First-principles data

- ZrTiSn₂ in Pmn2₁, No. 31, (100) facet, 4.2 Å film: PBEsol average nearest-neighbor distance 2.807 Å, separation of the film's two opposite outermost atomic planes 2.882 Å, minimum atomic pair distance r_min 2.749 Å